crystal	system	functional	remark	P$_{ionic}$ from formal oxidation states [μC/cm2]
RP-phase Ca$_3$Ti$_2$O$_7$	(001) film at +2% biaxial strain, space group Cmc21, the ideal Ruddlesden-Popper cell's axes a ≤ b	DFT (LDA)	not checked against measurements; the cell is polar, so this may be a frozen ferroelectric's response	21.0
a (110) superlattice of rutile TiO2 and SnO2	3 and 1 cation planes in turn, stress-free, space group P1, the ideal rutile cell's axes a ≤ b	DFT-PBEsol	not checked against measurements; the rutile cell can't hold a distortion that may lower it; the cell is polar, so this may be a frozen ferroelectric's response; undoped rutile TiO2 comes out much too soft	7.2
perovskite SrTiO$_3$:Y,Al (2 Y_Sr + 2 Al_Ti per 8 f.u.)	space group P1, single quasi-random configuration, relaxed stress-free cell, referred to pseudocubic axes a ≤ b ≤ c	DFT (LDA)	not checked against measurements; the cell is polar, so this may be a frozen ferroelectric's response; omits the quantum motion that keeps real SrTiO3 non-polar; includes local shifts around the defects	12.2
perovskite SrTiO$_3$/SrHfO$_3$ (110) superlattice	alternating 1 and 1 cation layers, zero stress, space group P21, pseudocubic axes with a ≤ b	r²SCAN+rVV10	not checked against measurements; the cell is polar, so this may be a frozen ferroelectric's response; omits the quantum motion that keeps real SrTiO3 non-polar	14.5
perovskite SrTiO$_3$:In,Nb (1 In_Ti + 1 Nb_Ti per 4 f.u.)	lowest-energy configuration found, zero stress, space group P1, pseudocubic axes with a ≤ b ≤ c	r²SCAN+rVV10	not checked against measurements; functionals disagree on how polar it is; the cell is polar, so this may be a frozen ferroelectric's response; omits the quantum motion that keeps real SrTiO3 non-polar; includes local shifts around the defects	10.4
anatase TiO2 with 1 Sc for Ti and 1 Sb for Ti in 8 formula units	lowest arrangement found, stress-free, space group Cm, the ideal anatase cell's axes a ≤ b	DFT (LDA)	not checked against measurements; the cell is polar, so this may be a frozen ferroelectric's response; includes local shifts around the defects	1.8
perovskite SrTiO3 with 4 Ca for Sr in 8 formula units	one quasi-random cell, (001) film clamped to the lattice of SrRuO3, space group Pm, pseudocubic axes a ≤ b	r²SCAN+rVV10	not checked against measurements; the perovskite cell's tilts and polarity may come from its cation order; for one orientation of the dopants; the cell is polar, so this may be a frozen ferroelectric's response; omits the quantum motion that keeps real SrTiO3 non-polar; includes local shifts around the defects	29.7
rutile TiO2 with 1 Ga for Ti and 1 V for Ti in 8 formula units	lowest arrangement found, stress-free, space group P1, the ideal rutile cell's axes a ≤ b	DFT-PBEsol	not checked against measurements; the cell is polar, so this may be a frozen ferroelectric's response; undoped rutile TiO2 comes out much too soft; includes local shifts around the defects	13.9
perovskite-structured CaTiO$_3$	(001) film biaxially strained by -2%, Pm structure, pseudo-cubic cell with a ≤ b	r²SCAN+rVV10	not checked against measurements; the cell is polar, so this may be a frozen ferroelectric's response	13.7
rutile TiO2 with 1 Al for Ti and 1 F for O in 8 formula units	lowest arrangement found, (101) film clamped to the lattice of MoO2, space group P1, the ideal rutile cell's axes	DFT-PBEsol	not checked against measurements; functionals disagree on how polar it is; for one orientation of the dopants; the cell is polar, so this may be a frozen ferroelectric's response; undoped rutile TiO2 comes out much too soft; includes local shifts around the defects	17.7
superlattice built from repeated rutile TiO$_2$/SiO$_2$ (101) bilayers	P21 structure, 1/3 cation layers per period, no external stress, axes as in undistorted rutile	DFT (LDA)	not checked against measurements; functionals disagree on how polar it is; the cell is polar, so this may be a frozen ferroelectric's response; undoped rutile TiO2 comes out much too soft	8.2
rutile TiO$_2$	(100) film clamped to the lattice of RuO2, space group Pnn2, the ideal rutile cell's axes	DFT (LDA)	not checked against measurements; the cell is polar, so this may be a frozen ferroelectric's response; undoped rutile TiO2 comes out much too soft	31.2